Computed values

aluminium nitride, W dopant on an Al site (W_Al), charge +2, 1 unpaired electron, no free-carrier scattering, 1e20 defects/cm³ / HSE06 (partly with r²SCAN force constants) + T-matrix and Boltzmann transport (remark: the same calculation in r2SCAN missed its lab check on dopants that give free carriers; the defect's scattering is probably a little low; leaves out scattering by the defect's spin or reorientation; from a small supercell, whose images affect the defect strongly; the force constants are rough) / mode-averaged phonon-defect scattering rate at 2 THz with only the interatomic force constants (IFCs) perturbed: 1.4 ns⁻¹ / mode-averaged phonon-defect scattering rate at 3 THz with only the interatomic force constants (IFCs) perturbed: 11 ns⁻¹ / mode-averaged phonon-defect scattering rate at 4 THz with only the interatomic force constants (IFCs) perturbed: 89 ns⁻¹ / mode-averaged phonon-defect scattering rate at 6 THz with only the interatomic force constants (IFCs) perturbed: 110 ns⁻¹ / mode-averaged phonon-defect scattering rate at 8 THz with only the interatomic force constants (IFCs) perturbed: 93 ns⁻¹ / mode-averaged phonon-defect scattering rate at 12 THz with only the interatomic force constants (IFCs) perturbed: 100 ns⁻¹
wurtzite GaN in P63mc, Pd on Ga's site, neutral, 3 unpaired electrons, 1e20 defects/cm³ / r²SCAN + T-matrix and Boltzmann transport (remark: this method missed its lab check; leaves out scattering by the defect's spin or reorientation) / mode-averaged phonon-defect scattering rate at 1 THz with only the interatomic force constants (IFCs) perturbed: 0.037 ns⁻¹ / mode-averaged phonon-defect scattering rate at 1.5 THz with only the interatomic force constants (IFCs) perturbed: 0.22 ns⁻¹ / mode-averaged phonon-defect scattering rate at 2 THz with only the interatomic force constants (IFCs) perturbed: 0.86 ns⁻¹ / mode-averaged phonon-defect scattering rate at 3 THz with only the interatomic force constants (IFCs) perturbed: 13 ns⁻¹ / mode-averaged phonon-defect scattering rate at 4 THz with only the interatomic force constants (IFCs) perturbed: 89 ns⁻¹ / mode-averaged phonon-defect scattering rate at 6 THz with only the interatomic force constants (IFCs) perturbed: 42 ns⁻¹